Calculated properties

With rev-vdW-DF2, we obtain for H2O(ads) → OH(ads) + H(ads) on Ru(10-15) at a PhEt precoverage of 1.8 nm⁻² (1.69 nm² cell, PhEt: ethylbenzene) (remark: this method missed its lab check on clean surfaces' barriers) an activation energy from the adsorbed reactant of 0.66 eV and a reverse barrier height, E_b,rev, from products at infinite separation on the surface of 1.54 eV.
Calculations on the elementary step CH3OH* → CH3O* + H* on Cl-covered Mo(110) with 5.3 preadsorbed Cl atoms per nm² (slab area 1.12 × 10⁻¹⁴ cm² per cell) with r²SCAN+rVV10//rev-vdW-DF2 (remark: the same calculation in rev-vdW-DF2 missed its lab check on clean surfaces' barriers; the layer rearranges into a higher form than its reference, and a lower one may exist) yield an activation energy from the adsorbed reactant of 0.49 eV, a reverse barrier height, E_b,rev, from products at infinite separation on the surface of 1.87 eV and a TS energy shift, covered minus clean surface, gas-referenced of 0.42 eV.
Calculations on CH3CH2OH(ads) → CH2CH2OH(ads) + H(ads) on Ir(111) at a CO precoverage of 7.8 nm⁻² (slab area 1.03 × 10⁻¹⁴ cm² per cell) with r²SCAN+rVV10//rev-vdW-DF2 (remark: the same calculation in rev-vdW-DF2 missed its lab check on clean surfaces' barriers; the layer rearranges into a higher form than its reference, and a lower one may exist; the barrier may be too high, as the path starts above the reactants' lowest state) yield an activation energy from the adsorbed reactant of 1.10 eV and a reverse barrier height, E_b,rev, from products at infinite separation on the surface of 0.88 eV.